Calculations on Sc<sub>2</sub>InAl<sub>3</sub>Mg<sub>3</sub>O<sub>12</sub> [Cm] with LDA (remark: doubtful: it includes the strain energy of another functional's geometry) yield a mixing energy relative to InAlMgO<sub>4</sub> and ScAlMgO<sub>4</sub> in the R3m structure of 12.93 meV per atom.
Calculations on the FeSbS (010) surface [P2<sub>1</sub>/c] (11.7-Å-thick slab) with SevenNet-l3i5 (machine-learned potential) yield a surface energy σ of 0.63 J m-2.
Calculations on a scandium atom occupying a gadolinium lattice site in intermetallic GdY<sub>5</sub> [Amm2] (dopant: Sc, 16.7%) with PBEsol yield a unit-cell parameter a of 5.590 angstrom, a unit cell dimension b of 3.582 angstrom, a c-axis lattice parameter of 18.60 angstrom, a ⟨d⟩ from the doped site to its 12 NNs of 3.495 angstrom and a relative variation of the volume per atom of -0.630 %.
With PBEsol, we obtain for the (11-20) facet of tungsten phosphide WP [P-6m2] (9.6-Å-thick slab) a WF of 4.77 eV.
With LDA, we obtain for a slab cut parallel to the (001) plane of zirconium oxide ZrO<sub>2</sub> (about 14 Å thick, with selenium in place of the outermost oxygen) a calculated smallest direct gap of 1.602 eV.
Calculations on intermetallic LiCu [P4/mmm] with PBEsol yield an electronic density of states near the Fermi level (within about 0.4 eV) of 0.324 states/eV per atom, a direction-averaged Drude plasma frequency of 7.773 eV, a free-carrier plasma energy in the ab plane of 8.068 eV, a c-axis unscreened plasma energy of 7.147 eV, a product of resistivity and electron mean free path, averaged over directions of 8.063 10⁻¹⁶ Ω m² and an in-plane ρλ product of 7.758 10⁻¹⁶ Ω m².
Calculations on the (10-10) facet of hafnium titanium carbide HfTi<sub>2</sub>C<sub>3</sub> [P-3m1] (5.5-Å-thick slab) with MACE-MPA-0 (machine-learned potential) yield a surface energy σ of 3.70 J m-2.
Calculations on a neutral S-on-Sn antisite in Cu2HgSnS4 [I-42m] (32-atom cell) with PBEsol yield a calculated occupied-unoccupied gap of 0.000 eV.
Calculations on the (100) surface of Ru2CoAl3 [Cmmm] (8.3 Å film) with PBEsol yield an electronic density of states near the Fermi level (within about 0.2 eV) of 0.935 states/eV per atom.
With PBE, we obtain for the titanium tantalum palladium germanide Ti<sub>2</sub>TaPd<sub>3</sub>Ge<sub>3</sub> [Amm2] an electronic density of states near the Fermi level (within about 0.4 eV) of 0.625 states/eV per atom.
With PBE, we obtain for neutral antisite ruthenium on the lanthanum sublattice in lanthanum ruthenium carbide LaRu<sub>3</sub>C<sub>2</sub> [P6/mmm] (supercell of 36 atoms) an electronic density of states near the Fermi level (within about 0.4 eV) of 0.475 states/eV per atom.
With LDA, we obtain for Bi<sub>4</sub>SSe<sub>5</sub> [C2/m] a lowest optical-branch frequency at the BZ center (negative for an imaginary mode) of 44.44 1/cm.